With MS2, we obtain for a two-dimensional crystal of ordered Ti$_{0.5}$Zr$_{0.5}$SeTe a density of states within about 0.2 eV of the Fermi energy of 0.229 states/eV per atom.